Computed values

Within r²SCAN+rVV10//rev-vdW-DF2, the conversion of adsorbed H2O and adsorbed bromine into adsorbed HBr and adsorbed OH on Mo(110) (remark: the same calculation in rev-vdW-DF2 missed its lab check) is found to have an activation barrier from the separately adsorbed reactants of 1.43 eV.
the conversion of adsorbed RuHF4 and adsorbed hydrogen into adsorbed RuF4 and adsorbed H2 on Ru(0001) was studied in optB88-vdW//rev-vdW-DF2 (remark: the same calculation in rev-vdW-DF2 missed its lab check; a much lower path may exist; DFT didn't follow the whole path), where its activation barrier from the separately adsorbed reactants equals 1.23 eV.